| formula | space group | functional | result |
|---|---|---|---|
| La2CrO6 | C2/c | r²SCAN | C11 140 GPa; C12 97.3 GPa; C13 81.2 GPa; C22 158 GPa; C23 81.5 GPa; C33 161 GPa |
| C20H14Co | P-1 | r2SCAN+rVV10 shifted to the HSE06 gap | n (λ = 589 nm, E at 8° to b) 1.63; n(589 nm, E ⊥ ab) 1.87; refractive index at 589 nm for light polarized at 26° to a 2.10 |
| Ti3Ru intermetallic | Immm | r²SCAN | V/N 15.7 Å³ per atom |
| manganese zirconium titanium sulfide MnZr2TiS6 | R3 | r²SCAN | modulus of rigidity 36.3 GPa; Young's modulus (Y) 94.9 GPa; Poisson ratio 0.31; density ρ 3.91 g/cc; hydrostatic bulk modulus 81.4 GPa; Ranganathan–Ostoja-Starzewski anisotropy index 0.22 |
| potassium lithium silver bromide KLi2AgBr4 | I-42m | HSE | calculated energy band gap 4.45 eV |
| NbP2S8 | P-4n2 | r²SCAN | electron effective mass for density of states calculations 3.3 m₀; effective DOS N_c (T = 300 K) 1.5e+20 cm^-3; energy distance from the lowest conduction band to the next 0.07 eV; effective mass of a hole (m*_h) 4.2 m₀; valence band DOS mass 6.4 m₀; effective density of states at the valence band edge at 300 K 4e+20 cm^-3 |
| AgB4Mn3O12 | R32 | r2SCAN+U | ΔH_f -2.11 eV atom⁻¹ |
| Rb2Sb4S7 | P-1 | r2SCAN+rVV10 | Pugh's ratio B/G 2.76; speed of sound (longitudinal) 2.70 km s⁻¹; shear sound velocity 1.34 km s⁻¹; Debye-averaged speed of sound 1.50 km s⁻¹; T_Debye 143 K; minimum phonon thermal conductivity 0.31 W/m·K |
| silver palladium gallium oxide Ag3Pd3GaO8 | C2/m | r²SCAN | Ag 4d partial density of states at the Fermi level per eV per Ag atom 0.010; Pd 4d partial density of states at the Fermi level per eV per Pd atom 0.079; Ga 4s partial density of states at the Fermi level per eV per Ga atom 0.00; Ga 4p partial density of states at the Fermi level per eV per Ga atom 0.009; O 2p partial density of states at the Fermi level per eV per O atom 0.033 |
| Ca2Ir3ZnGa4 intermetallic | P-4m2 | r²SCAN | average Bader volume per Ca atom 13.3 Å3; average Bader volume per Ir atom 26.3 Å3; average Bader volume per Zn atom 15.4 Å3; average Bader volume per Ga atom 15.2 Å3 |
| strontium palladium silicide Sr3Pd3Si | C2/m | r²SCAN | worst-axis ρ_0λ 62.3 ×10⁻¹⁶ Ω m² |
| strontium cerium fluoride SrCeF6 | Fm-3m | r2SCAN shifted to the HSE06 gap | static index of refraction (electronic only) 1.39; high-frequency dielectric constant 1.92; real part of the complex refractive index at 589 nm 1.40; Abbe's number 45; optical absorption edge at 1 μm⁻¹ (direct transitions only) 5.82 eV; calculated excess of the optical onset over the energy gap 0.23 eV |